Calculated properties

* wurtzite cadmium selenide (P6₃mc, No. 186), at 4 gigapascals: rSCAN mean electron mass 0.10 electron masses [experimental value: CdSe (P63mc) at ambient pressure: electron mass = 0.13 m_e (at Γ)]